Relaxed structures from a DFT study of these cases:
- a 2-atom Au cluster on Si(111), with one H on each top Si atom
- a single Au adatom on Si(111), with one H on each top Si atom
- a 3-atom Au cluster on Si(111), with one H on each top Si atom

They can include metastable forms and reference structures, such as a clean host or a free molecule. Learned potentials proposed many of the starting structures, and made any amorphous part.

A slab (AuH18Si54, net moment 1 μB), relaxed in r2SCAN+rVV10 with the first 27 atoms held:
73
Lattice="11.531 0 0 -5.7655 9.9861 0 0 0 28.5" pbc="T T F"
H 1.922 1.11 2
H 5.766 1.11 2
H 9.609 1.11 2
H 0 4.438 2
H 3.844 4.438 2
H 7.687 4.438 2
H -1.922 7.767 2
H 1.922 7.767 2
H 5.766 7.767 2
Si 1.922 1.11 3.496
Si 5.766 1.11 3.496
Si 9.609 1.11 3.496
Si 0 4.438 3.496
Si 3.844 4.438 3.496
Si 7.687 4.438 3.496
Si -1.922 7.767 3.496
Si 1.922 7.767 3.496
Si 5.766 7.767 3.496
Si 0 0 4.28
Si 3.844 0 4.28
Si 7.687 0 4.28
Si -1.922 3.329 4.28
Si 1.922 3.329 4.28
Si 5.766 3.329 4.28
Si -3.844 6.657 4.28
Si 0 6.657 4.28
Si 3.844 6.657 4.28
Si 7.686 0 6.628
Si -1.919 3.329 6.636
Si 1.925 3.327 6.629
Si 5.767 3.328 6.628
Si -3.838 6.654 6.631
Si 0.001 6.655 6.636
Si 3.851 6.663 6.62
Si -1.92 9.985 6.628
Si 5.764 9.977 6.62
Si 0.004 2.206 7.399
Si 3.846 2.218 7.412
Si 7.688 2.219 7.416
Si -1.916 5.545 7.441
Si 1.935 5.551 7.399
Si 5.767 5.55 7.406
Si -3.845 8.875 7.405
Si 0 8.876 7.416
Si 3.841 8.878 7.416
Si -0.003 2.186 9.75
Si 1.949 5.567 9.749
Si -3.857 8.882 9.75
Si 3.843 2.22 9.763
Si 7.683 2.222 9.767
Si -1.942 5.56 9.827
Si 5.755 5.556 9.752
Si -0.004 8.879 9.767
Si 3.834 8.882 9.769
Si 0.053 4.408 10.394
Si 1.925 1.106 10.526
Si 5.763 1.111 10.53
Si 9.6 1.113 10.537
Si 3.849 4.437 10.526
Si 7.655 4.436 10.537
Si -1.937 7.797 10.536
Si 1.913 7.773 10.537
Si 5.758 7.771 10.523
H 1.918 1.104 12.02
H 5.762 1.112 12.025
H 9.612 1.118 12.03
H 3.847 4.444 12.02
H 7.597 4.426 12.032
H 1.915 7.759 12.03
H 5.769 7.766 12.018
H -1.959 7.856 12.031
Au -1.014 5.041 12.393
H -0.958 5.035 14.004

A slab (AuH18Si54, net moment 1 μB), relaxed in PBEsol with the first 27 atoms held:
73
Lattice="11.531 0 0 -5.7655 9.9861 0 0 0 28.5" pbc="T T F"
H 1.922 1.11 2
H 5.766 1.11 2
H 9.609 1.11 2
H 0 4.438 2
H 3.844 4.438 2
H 7.687 4.438 2
H -1.922 7.767 2
H 1.922 7.767 2
H 5.766 7.767 2
Si 1.922 1.11 3.496
Si 5.766 1.11 3.496
Si 9.609 1.11 3.496
Si 0 4.438 3.496
Si 3.844 4.438 3.496
Si 7.687 4.438 3.496
Si -1.922 7.767 3.496
Si 1.922 7.767 3.496
Si 5.766 7.767 3.496
Si 0 0 4.28
Si 3.844 0 4.28
Si 7.687 0 4.28
Si -1.922 3.329 4.28
Si 1.922 3.329 4.28
Si 5.766 3.329 4.28
Si -3.844 6.657 4.28
Si 0 6.657 4.28
Si 3.844 6.657 4.28
Si 3.843 -0.001 6.625
Si 7.685 0.001 6.626
Si -1.92 3.327 6.633
Si 1.924 3.327 6.626
Si 5.766 3.329 6.625
Si -3.839 6.654 6.629
Si 0.002 6.657 6.633
Si 3.852 6.664 6.618
Si 5.764 9.975 6.618
Si 0.003 2.207 7.391
Si 3.845 2.218 7.407
Si 7.686 2.22 7.41
Si -1.913 5.543 7.43
Si 5.767 5.55 7.401
Si 1.934 5.551 7.391
Si -3.844 8.874 7.401
Si -0.001 8.877 7.41
Si 3.84 8.879 7.41
Si -0.01 2.189 9.736
Si 1.943 5.571 9.736
Si 5.75 5.558 9.745
Si -3.86 8.885 9.745
Si 3.837 2.223 9.755
Si 7.678 2.224 9.758
Si -1.954 5.566 9.81
Si -0.009 8.882 9.758
Si 3.831 8.883 9.759
Si 0.053 4.407 10.386
Si 1.918 1.11 10.513
Si 5.758 1.114 10.517
Si 9.595 1.115 10.523
Si 3.841 4.441 10.513
Si 7.651 4.437 10.528
Si -1.939 7.799 10.528
Si 1.91 7.776 10.523
Si 5.754 7.773 10.512
H 1.907 1.111 12.019
H 5.758 1.114 12.023
H 9.613 1.121 12.028
H 7.599 4.427 12.036
H 3.834 4.45 12.019
H -1.957 7.85 12.036
H 1.914 7.757 12.028
H 5.762 7.769 12.018
Au -1.155 5.112 12.29
H -1.269 5.18 13.902

A slab (AuH18Si54, net moment 1 μB), relaxed in rev-vdW-DF2 with the first 27 atoms held:
73
Lattice="11.531 0 0 -5.7655 9.9861 0 0 0 28.5" pbc="T T F"
H 1.922 1.11 2
H 5.766 1.11 2
H 9.609 1.11 2
H 0 4.438 2
H 3.844 4.438 2
H 7.687 4.438 2
H -1.922 7.767 2
H 1.922 7.767 2
H 5.766 7.767 2
Si 1.922 1.11 3.496
Si 5.766 1.11 3.496
Si 9.609 1.11 3.496
Si 0 4.438 3.496
Si 3.844 4.438 3.496
Si 7.687 4.438 3.496
Si -1.922 7.767 3.496
Si 1.922 7.767 3.496
Si 5.766 7.767 3.496
Si 0 0 4.28
Si 3.844 0 4.28
Si 7.687 0 4.28
Si -1.922 3.329 4.28
Si 1.922 3.329 4.28
Si 5.766 3.329 4.28
Si -3.844 6.657 4.28
Si 0 6.657 4.28
Si 3.844 6.657 4.28
Si 3.844 0 6.636
Si 7.686 0.001 6.637
Si -1.921 3.332 6.645
Si 1.924 3.327 6.636
Si 5.766 3.329 6.636
Si -3.842 6.656 6.639
Si -0.002 6.655 6.645
Si 3.85 6.664 6.629
Si 5.763 9.977 6.629
Si 0.002 2.209 7.413
Si 3.845 2.218 7.43
Si 7.687 2.22 7.433
Si 5.766 5.549 7.422
Si 1.932 5.551 7.413
Si -3.845 8.876 7.421
Si -0.001 8.877 7.433
Si 3.84 8.878 7.433
Si -1.92 5.547 7.461
Si -0.006 2.19 9.769
Si 3.84 2.221 9.788
Si 7.681 2.222 9.791
Si 1.944 5.567 9.769
Si 5.757 5.555 9.775
Si -3.854 8.88 9.774
Si -0.005 8.88 9.791
Si 3.835 8.881 9.792
Si -1.939 5.558 9.863
Si 0.053 4.408 10.445
Si 1.921 1.106 10.554
Si 5.761 1.112 10.56
Si 9.599 1.113 10.567
Si 3.846 4.44 10.555
Si 7.656 4.434 10.574
Si -1.934 7.796 10.574
Si 1.914 7.773 10.567
Si 5.76 7.77 10.553
H 1.909 1.105 12.059
H 5.761 1.112 12.065
H 9.616 1.117 12.07
H 7.584 4.421 12.077
H 3.84 4.452 12.059
H 1.919 7.756 12.071
H 5.77 7.765 12.059
H -1.96 7.867 12.077
Au -0.995 5.021 12.49
H -1.048 5.06 14.117
